First-principles data

IrNiCuAl3 [P4mm] was studied in SevenNet-0 (machine-learned potential) (remark: doubtful: it relaxed to a cell whose proportions differ from the given one's by over 8%; without LO-TO splitting), where its highest zone-center phonon frequency equals 337 cm⁻¹.
Within DFT (PBE), InScN$_2$ [Pmmn, orthorhombic] (remark: without LO-TO splitting) is found to have a highest zone-center phonon frequency of 550 cm⁻¹.
Within MEAM (force field), Ni$_5$Pt [C2/m, monoclinic] (remark: without LO-TO splitting) is found to have a highest zone-center phonon frequency of 284 cm⁻¹.
Within MACE-MPA-0+D3(BJ) (machine-learned potential), Zr$_2$SSe$_3$ [Cm, monoclinic] (remark: without LO-TO splitting) is found to have a highest zone-center phonon frequency of 294 cm⁻¹.
W$_3$S$_3$TeSe$_2$ [Cm, monoclinic] was studied in rev-vdW-DF2 (remark: without LO-TO splitting), where its highest zone-center phonon frequency equals 400 cm⁻¹.
Within DFT (PBEsol), PdSeS [P21/c] (remark: without LO-TO splitting) is found to have a highest zone-center phonon frequency of 426 cm⁻¹.
NiVSi [F-43m, cubic] was studied in PET-OMat-S (machine-learned potential) (remark: without LO-TO splitting), where its highest zone-center phonon frequency equals 334 cm⁻¹.
Ga$_3$NPAs [P3m1, trigonal] was studied in SevenNet-l3i5 (machine-learned potential) (remark: without LO-TO splitting), where its highest zone-center phonon frequency equals 469 cm⁻¹.
Within EAM (force field), W2Mo5 [R-3m] (remark: without LO-TO splitting) is found to have a highest zone-center phonon frequency of 255 cm⁻¹.
Within MACE-MPA-0 (machine-learned potential), HfWCo [Fmmm] (remark: without LO-TO splitting) is found to have a highest zone-center phonon frequency of 207 cm⁻¹.
Within DFT (PBE), Bi$_2$GaIn [P3m1, trigonal] (remark: without LO-TO splitting) is found to have a highest zone-center phonon frequency of 167 cm⁻¹.
Within DFT (PBEsol), Al$_3$In$_2$P$_3$As$_2$ [R3m, rhombohedral] (remark: without LO-TO splitting) is found to have a highest zone-center phonon frequency of 448 cm⁻¹.
Within PET-OMat-S (machine-learned potential), PtCdAl4 [R-3m] (remark: without LO-TO splitting) is found to have a highest zone-center phonon frequency of 280 cm⁻¹.
GaInNSb [P3m1, trigonal] was studied in PET-OMat-S (machine-learned potential) (remark: without LO-TO splitting), where its highest zone-center phonon frequency equals 496 cm⁻¹.
Within DFT (PBEsol), strontium disilicide (SrSi$_2$) [P-3m1, trigonal] (remark: without LO-TO splitting) is found to have a highest zone-center phonon frequency of 417 cm⁻¹.
ZnCdSb$_3$I [Cc, monoclinic] was studied in DFT-LDA (remark: without LO-TO splitting), where its highest zone-center phonon frequency equals 205 cm⁻¹.
VTiO$_4$ [P-42$_1$m, tetragonal] was studied in DFT (PBEsol) (remark: without LO-TO splitting), where its highest zone-center phonon frequency equals 737 cm⁻¹.
Within MACE-MPA-0 (machine-learned potential), VCoP$_2$ [P6$_3$/mmc, hexagonal] (remark: without LO-TO splitting) is found to have a highest zone-center phonon frequency of 365 cm⁻¹.
Cd2Hg3SeTe4 [Imm2] was studied in MACE-MPA-0 (machine-learned potential) (remark: without LO-TO splitting), where its highest zone-center phonon frequency equals 154 cm⁻¹.
Ga$_5$AsSb$_4$ [I-4m2, tetragonal] was studied in DFT (PBE) (remark: without LO-TO splitting), where its highest zone-center phonon frequency equals 231 cm⁻¹.
Ni$_6$Fe [C2/m, monoclinic] was studied in PET-OMat-S (machine-learned potential) (remark: without LO-TO splitting), where its highest zone-center phonon frequency equals 285 cm⁻¹.
In$_5$P$_3$As$_2$ [R3m, rhombohedral] was studied in PET-OMat-S (machine-learned potential) (remark: without LO-TO splitting), where its highest zone-center phonon frequency equals 308 cm⁻¹.
Within DFT (PBE), AlGaPSb [R3m, rhombohedral] (remark: without LO-TO splitting) is found to have a highest zone-center phonon frequency of 362 cm⁻¹.
Nb$_2$CrCN$_2$ [Imm2, orthorhombic] was studied in SevenNet-0 (machine-learned potential) (remark: without LO-TO splitting), where its highest zone-center phonon frequency equals 562 cm⁻¹.
Within EAM (force field), Al$_6$MoTi [C2/m, monoclinic] (remark: doubtful: it relaxed to a cell whose proportions differ from the given one's by over 8%; without LO-TO splitting) is found to have a highest zone-center phonon frequency of 281 cm⁻¹.
Au$_3$Na$_2$ [Immm, orthorhombic] was studied in PET-MAD-S 1.6 (machine-learned potential) (remark: without LO-TO splitting), where its highest zone-center phonon frequency equals 187 cm⁻¹.
GeSb2Se4 [R3m] was studied in DFT-LDA (remark: without LO-TO splitting), where its highest zone-center phonon frequency equals 214 cm⁻¹.
Within DFT (PBE), NiRuSi$_4$ [P4/mmm, tetragonal] (remark: without LO-TO splitting) is found to have a highest zone-center phonon frequency of 382 cm⁻¹.
Ga$_2$InNi$_6$Mn$_3$ [P-3m1, trigonal] was studied in PET-OMat-S (machine-learned potential) (remark: without LO-TO splitting), where its highest zone-center phonon frequency equals 258 cm⁻¹.
CrMoO$_5$S [Pm, monoclinic] was studied in PET-OMat-S+D3(BJ) (machine-learned potential) (remark: without LO-TO splitting), where its highest zone-center phonon frequency equals 979 cm⁻¹.
Within PET-OMat-S (machine-learned potential), CrWNb$_2$N$_2$ [P4mm, tetragonal] (remark: without LO-TO splitting) is found to have a highest zone-center phonon frequency of 548 cm⁻¹.
Within PET-MAD-S 1.6 (machine-learned potential), BaCaGa4P4 [P-3m1] (remark: without LO-TO splitting) is found to have a highest zone-center phonon frequency of 355 cm⁻¹.